DFT results

According to DFT-r2SCAN, TaGeAs (space group No. 129) has a shear modulus of 106 GPa and an E of 259 GPa.

At the DFT-r2SCAN level, LaPt₃Se₄ (space group No. 223) shows a shear modulus of 30 GPa and an E of 82 GPa.

At the DFT-r2SCAN level, Nb4N5 (space group I4/m) shows a shear modulus of 172 GPa and an E of 431 GPa.

At the DFT-r2SCAN level, Fe₆Si₆H (space group No. 4) shows a shear modulus of 133 GPa and an E of 332 GPa.

According to DFT-r2SCAN, B6C (space group R-3m) has a shear modulus of 170 GPa and an E of 406 GPa.

According to r2SCAN+rVV10, RhPtSb (space group No. 62) has a shear modulus of 42 GPa and an E of 116 GPa.

According to r2SCAN+rVV10, B2 HfCo (space group Pm-3m) has a shear modulus of 87 GPa and an E of 220 GPa.

According to DFT-r2SCAN, Na₃BeF₅ (space group No. 140) has a shear modulus of 27 GPa and an E of 69 GPa.

At the DFT-r2SCAN level, Sr2AgSc2Ge2VO12 (space group Ibca) shows a shear modulus of 58 GPa and an E of 148 GPa.

According to r2SCAN+rVV10, CdGeTeSe (space group No. 156) has a shear modulus of 17 GPa and an E of 46 GPa.

According to r2SCAN+U, Cu₂TaNbO₆ (space group No. 12) has a shear modulus of 29 GPa and an E of 75 GPa.

At the DFT-r2SCAN level, Zr₃TaN₄ (space group No. 166) shows a shear modulus of 159 GPa and an E of 402 GPa.

According to DFT-PBEsol, CaLaH₃F₂ (space group No. 115) has a shear modulus of 46 GPa and an E of 116 GPa.

At the DFT-r2SCAN level, Ra₂GeO₄ (space group No. 62) shows a shear modulus of 24 GPa and an E of 64 GPa.

According to r2SCAN+U, brannerite cadmium metavanadate has a shear modulus of 45.6 GPa.

According to DFT-r2SCAN, YbSn3 (space group Pm-3m) has a shear modulus of 27 GPa and an E of 70 GPa.

At the DFT-r2SCAN level, calcium ferrate(IV) (space group No. 11) shows a shear modulus of 92 GPa and an E of 229 GPa.

At the DFT-r2SCAN level, Zr₄Pt₂N (space group No. 227) shows a shear modulus of 77 GPa and an E of 203 GPa.

According to DFT-r2SCAN, K2AuP (space group Cmcm) has a shear modulus of 11 GPa and an E of 30 GPa.

At the DFT-r2SCAN level, GaSnNbO₆ (space group No. 82) shows a shear modulus of 92 GPa and an E of 239 GPa.

At the DFT-r2SCAN level, CrRh₃O₆ (space group No. 146) shows a shear modulus of 111 GPa and an E of 289 GPa.

At the DFT-r2SCAN level, zirconium disilicide (space group No. 137) shows a shear modulus of 101 GPa and an E of 240 GPa. Experimentally, ZrSi2 (orthorhombic, Cmcm) has a Young's modulus of 270 GPa.

According to DFT-r2SCAN, Cs₃RbHf₂O₆ (space group No. 40) has a shear modulus of 21 GPa and an E of 55 GPa.

At the DFT-r2SCAN level, FeGa₂Al (space group No. 136) shows a shear modulus of 75 GPa and an E of 180 GPa.

At the r2SCAN+U+rVV10 level, CuSeCl5 (space group C2) shows a shear modulus of 11 GPa and an E of 27 GPa.

According to DFT-r2SCAN, InAl₃SbAs₃ (space group No. 160) has a shear modulus of 37 GPa and an E of 92 GPa.

According to DFT-r2SCAN, Ca₂Al₃Zr₁₄N₁₉ (space group No. 156) has a shear modulus of 155 GPa and an E of 380 GPa.

At the r2SCAN+rVV10 level, Li₄MgTe₃ (space group No. 166) shows a shear modulus of 19 GPa and an E of 49 GPa.

At the DFT-r2SCAN level, GaAl₄N₅ (space group No. 156) shows a shear modulus of 128 GPa and an E of 320 GPa.

According to DFT-r2SCAN, Pd₄ZnAl₃ (space group No. 146) has a shear modulus of 47 GPa and an E of 128 GPa.

According to DFT-r2SCAN, Zn3Al (space group R-3m) has a shear modulus of 15 GPa and an E of 44 GPa.

At the r2SCAN+rVV10 level, Sb₄TeSe₅ (space group No. 166) shows a shear modulus of 22 GPa and an E of 54 GPa.